bare Ru(0001), dicarbonyl(methylcyclopentadienyl)(nitrosyl)molybdenum adsorbed, 1.01 nm² cell / r2SCAN+rVV10 / shortest distance from the molecule's C to the surface's Ru 2.05 Å / shortest distance from the molecule's N to the surface's Ru 2.01 Å / shortest distance from the molecule's Mo to the surface's Ru 2.82 Å / maximum Mo-N bond elongation upon adsorption 16 % / sum of the Bader net atomic charges over the adsorbed molecule -1.49 e